Computed values

formula; system; method; remark; result
extra hydrogen atom in an interstitial position near the SiO2/SiC(11-20) boundary (4H polytype); 2.2 Å from interface 1 in a-SiO2, bonded to 1 O for q = +1 and to 1 O for q = -1; r²SCAN; "one site in one model; includes a wider rearrangement of the stack; the defect moves or rebonds away from this site; the H stays a proton, with its electrons on the stack's own atoms; its depth differs with its charge; the same calculation in HSE06 missed its lab check"; effective correlation energy U (charge 0) -1.74 eV
O vacancy near the interface of a SiO2 layer on the polar faces of Al0.25Ga0.75N; N-face (000-1) Al0.25Ga0.75N/a-SiO2 interface 2, site 4.1 Å into the SiO2, bonded to 2 Si; HSE; "one site in one model; this method missed its lab check"; effective correlation energy U (charge +1) -0.20 eV
interstitial O near the Al2O3/Al0.25Ga0.75N(0001) interface; 3.8 Å into amorphous Al2O3 from interface 1 (Ga face, (0001), of Al0.25Ga0.75N against Al2O3), bonded to 2 Al + 1 O at charge 0 and to 3 Al at charge -2; TASK; "one site in one model; the same calculation in HSE06 missed its lab check"; effective correlation energy U (charge -1) -0.11 eV